DFT results

compound; space group; theory; refractive index; birefringence; expt.
sinoite (disilicon dinitride oxide); -; HSE06, of the electrons alone, at long wavelengths; 1.769; 0.102; refractive index = 1.74 (sinoite, at 589 nm, least principal value)
clinopyroxene magnesium metagermanate; C2/c, no. 15; r²SCAN, of the electrons alone, at long wavelengths; 1.780; 0.034; MgGeO3 (phase not stated): refractive index = 1.755 (at 589 nm, middle principal value)
Sm3SbO7; Cmcm; r²SCAN, of the electrons alone, at long wavelengths; 2.016; 0.009; -
double perovskite lanthanum magnesium titanate; -; HSE06, of the electrons alone, at long wavelengths; 2.112; 0.031; -